Task: estimate the r2SCAN result for a freestanding [100]-oriented nanowire, 0.63 nm in diameter, of cubic zirconium nitride (space group Fm3̄m, cubic) (12 atoms per repeat, as Zr6N6) (remark: not checked against measurements).
Answer: energy ΔE above the bulk crystalline phase (T = 0 K) 0.952 eV atom⁻¹ and energy relative to bulk, normalised to the nominal surface area (T = 0 K) 2.01 J/m2

Task: estimate the PBEsol on rescaled r2SCAN geometries result for a free-standing (100) slab, 1.3 nm thick, of orthorhombic titanium monosilicide (space group Pnma, orthorhombic) (16 atomic layers, both faces Ti-terminated and cut 0.86 Å above the next Si layer) (remark: not checked against measurements).
Answer: energy ΔE above the bulk crystalline phase (T = 0 K) 0.366 eV atom⁻¹ and energy relative to bulk, normalised to the nominal surface area (T = 0 K) 2.61 J/m2

Task: estimate the r2SCAN result for a freestanding [111]-oriented nanowire, 1.73 nm in diameter, of cubic tantalum (space group Im3̄m, cubic) (37 atoms per repeat) (remark: not checked against measurements; magnetic here, unlike the bulk, perhaps spuriously).
Answer: energy ΔE above the bulk crystalline phase (T = 0 K) 0.699 eV atom⁻¹ and energy relative to bulk, normalised to the nominal surface area (T = 0 K) 2.67 J/m2

Q: What does r2SCAN give for a freestanding [111]-oriented nanowire, 0.8 nm in diameter, of cubic rhodium (space group Fm3̄m, cubic) (24 atoms per repeat) (remark: not checked against measurements; magnetic here, unlike the bulk, perhaps spuriously)?
A: The energy ΔE above the bulk crystalline phase (T = 0 K) is 1.174 eV atom⁻¹ and the energy relative to bulk, normalised to the nominal surface area (T = 0 K) is 2.73 J/m2.

Task: estimate the r2SCAN result for a free-standing (100) slab, 5.01 nm thick, of cubic copper (space group Fm3̄m, cubic) (28 atomic layers) (remark: not checked against measurements).
Answer: energy ΔE above the bulk crystalline phase (T = 0 K) 0.049 eV atom⁻¹ and energy relative to bulk, normalised to the nominal surface area (T = 0 K) 1.70 J/m2

Task: estimate the r2SCAN result for a free-standing 1.69 nm diameter [110] nanowire of Ir (space group Fm-3m) (43 atoms per repeat) (remark: not checked against measurements).
Answer: energy ΔE above the bulk crystalline phase (T = 0 K) 0.616 eV atom⁻¹ and energy relative to bulk, normalised to the nominal surface area (T = 0 K) 2.93 J/m2

Task: estimate the r2SCAN result for a freestanding [110]-oriented nanowire, 0.6 nm in diameter, of cubic molybdenum (space group Im3̄m, cubic) (8 atoms per repeat) (remark: not checked against measurements; magnetic here, unlike the bulk, perhaps spuriously).
Answer: energy ΔE above the bulk crystalline phase (T = 0 K) 2.083 eV atom⁻¹ and energy relative to bulk, normalised to the nominal surface area (T = 0 K) 3.18 J/m2

Q: What does r2SCAN give for a free-standing (100) slab, 1.04 nm thick, of cubic rhodium aluminide (space group Pm3̄m, cubic) (7 atomic layers, both faces Al-terminated) (remark: not checked against measurements; the relaxation wasn't fully converged; magnetic here, unlike the bulk, perhaps spuriously)?
A: The E − E_bulk per atom (0 K, μ of excess atoms set to that of metallic Al) is 0.265 eV atom⁻¹ and the surface energy per nominal area at 0 K (excess atoms referenced to Al metal) is 1.68 J/m2.

Q: What does r2SCAN give for a free-standing (110) slab, 0.42 nm thick, of cubic ruthenium aluminide (space group Pm3̄m, cubic) (2 atomic layers) (remark: not checked against measurements)?
A: The energy ΔE above the bulk crystalline phase (T = 0 K) is 0.994 eV atom⁻¹ and the energy relative to bulk, normalised to the nominal surface area (T = 0 K) is 2.53 J/m2.

Task: estimate the RPBE on rescaled r2SCAN geometries result for a free-standing 0.62 nm thick (001) film of Ru2Si (space group Pnma) (10 atomic layers, both faces Si-terminated and cut 0.24 Å above the next Ru layer) (remark: not checked against measurements).
Answer: excess energy with respect to bulk at 0 K with diamond-cubic silicon as the reference for surplus atoms 0.431 eV atom⁻¹ and excess energy per unit nominal surface area at 0 K with diamond-structure silicon as the reference for surplus atoms 1.60 J/m2

Task: estimate the r2SCAN result for a free-standing (110) slab, 2.27 nm thick, of tetragonal tungsten disilicide (space group I4/mmm, tetragonal) (10 atomic layers) (remark: not checked against measurements).
Answer: energy ΔE above the bulk crystalline phase (T = 0 K) 0.179 eV atom⁻¹ and energy relative to bulk, normalised to the nominal surface area (T = 0 K) 2.43 J/m2

Q: What does PBEsol on rescaled r2SCAN geometries give for a free-standing (112) slab, 0.45 nm thick, of tetragonal tantalum arsenide (space group I4₁md, tetragonal) (4 atomic layers, unlike faces with the top one Ta-terminated) (remark: not checked against measurements)?
A: The energy ΔE above the bulk crystalline phase (T = 0 K) is 0.775 eV atom⁻¹ and the energy relative to bulk, normalised to the nominal surface area (T = 0 K) is 1.63 J/m2.